formula  symmetry  case  method  remark  surface energy [J/m²]
Fe3C-type Pt3Si  -  (100) face, 8.3-Å-thick slab  HSE06  doubtful: it includes the strain energy of another functional's geometry  1.8
Al2Ni2Co  I4/mmm, tetragonal  (001) face, 7.2-Å-thick slab  r²SCAN+rVV10  -  2.8